Q: What does PET-OMAD-S (machine-learned potential) give for Al1 Cd1 P1 Se1 (space group R3m)?
A: The shear modulus (Hill average) is 28.58 GPa, the Young's modulus (Hill average) is 74.95 GPa, the elastic constant C11 is 105.8 GPa, the elastic constant C12 is 44.61 GPa, the elastic constant C13 is 41.71 GPa and the elastic constant C33 is 130.7 GPa.

Q: What does PET-OMAD-S (machine-learned potential) give for titanium niobium molybdenum nitride (Ti₂NbMoN₄) (space group P-6m2)?
A: The lowest optical phonon at the zone centre (negative if imaginary) is 124.5 cm⁻¹.

Q: What does DFT (PBEsol) give for gallium aluminum phosphide (GaAl₂P₃) (space group I-4m2)?
A: The volume is 20.3 Å³ per atom.

Q: What does DFT (PBEsol) give for CoMn3Ni4 (space group P4/mmm) (+2.4% uniaxial strain along [110]) (remark: not the ground state)?
A: The net magnetic moment is 0.99 μB per atom.

Task: estimate the DFT (PBEsol) result for F5 Li2 Mo1 O1 (space group Cm).
Answer: volume 10.6 Å³ per atom

Task: estimate the PET-MAD-S 1.6 (machine-learned potential) result for lanthanum indium telluride (LaInTe₂) (space group R3m).
Answer: bulk modulus 25 GPa

Q: What does HSE06 hybrid DFT give for lanthanum palladium silicide (LaPdSi) (space group I4₁md)?
A: The formation energy is -1.06 eV per atom.

Q: What does HSE06+D3(BJ) give for Nb4 S7 Se1 (space group Cm)?
A: The density of states within about 0.4 eV of the Fermi level is 0.441 states/eV per atom.

Q: What does DFT-LDA give for C1 N5 Ta5 Ti1 (space group P3m1) (remark: doubtful: it includes the strain energy of another functional's geometry)?
A: The formation energy is -1.41 eV per atom.

Task: estimate the HSE06 hybrid DFT result for strontium cadmium zinc silicide (SrCdZn₂Si₂) (space group P-3m1).
Answer: calculated band gap 0.00 eV

Q: What does PET-MAD-S 1.6 (machine-learned potential) give for Hf2Ti3ZrN6 (space group P-3m1)?
A: The formation energy is -1.94 eV per atom.

Task: estimate the DFT-LDA result for HfZrSe2Te2 (space group P2/m).
Answer: formation energy -1.09 eV per atom

Q: What does HSE06 hybrid DFT give for tantalum boride (TaB₄) (space group P6₃/mmc)?
A: The bulk modulus is 274 GPa.

Task: estimate the PET-OMat-S (machine-learned potential) result for intermetallic BaLaCu₄ (space group P6/mmm).
Answer: bulk modulus 50 GPa

Task: estimate the r2SCAN meta-GGA result for Al1 Ga1 In1 P1 Te3 (space group Cm) (remark: doubtful).
Answer: mean electron effective mass 0.17 electron masses

Task: estimate the PET-OMat-S (machine-learned potential) result for Pb2 S3 Se1 Sn2 (space group Pm).
Answer: volume 27.0 Å³ per atom